DFT results

Q: What does r2SCAN on PBEsol geometries give for a random distribution of Nb on the Ru sublattice of Ru (space group P6_3/mmc) (12.0 per 100 lattice sites)?
A: The density of states at the Fermi level is 0.78 states/(eV atom).

Task: estimate the LDA on PBEsol geometries result for randomly placed Mo atoms on Sc sites in Al3Sc (space group Pm-3m) (2.9 per 100 lattice sites, or 12% of the Sc sites).
Answer: density of states at the Fermi level 0.36 states/(eV atom)

Task: estimate the LDA on PBEsol geometries result for a random distribution of Ar on the Ru sublattice of AlRu (space group Pm-3m) (2.8 per 100 lattice sites, or 6% of the Ru sites).
Answer: density of states at the Fermi level 0.75 states/(eV atom)

Task: estimate the RPBE on rescaled r2SCAN geometries result for an unsupported 0.78-nm-thick nanosheet with (111) faces, made of AlOs (space group Pm-3m) (9 atomic layers, both faces Al-terminated).
Answer: density of states at the Fermi level 0.980 states/(eV atom)